Q: What does DD-r2SCAN give for Ca on Hf's site next to Ta on Hf's site in monoclinic HfO2 in P21/c (in its lowest form at each charge) (remark: the supercell may bias an open shell's anisotropy; not checked against measurements)?
A: The ∂E^f/∂ε_biax, (001) plane, tensile ε > 0, q = -2, E_F = VBM is -177 meV/% and the formation energy strain slope, uniaxial tension ∥ [100], q = -2, E_F − E_VBM = 0 is -134 meV/%.

Q: What does HSE give for the complex formed by substitutional titanium on the zirconium site and substitutional magnesium on the zirconium site in monoclinic zirconia (ground-state structure at each charge state q) (remark: the pair may not be bound; the supercell may bias an open shell's anisotropy; not checked against measurements)?
A: The ∂E^f/∂ε_biax, (001) plane, tensile ε > 0, q = -3, E_F = VBM is -89 meV/% and the formation energy strain slope, uniaxial tension ∥ [100], q = -3, E_F − E_VBM = 0 is -106 meV/%.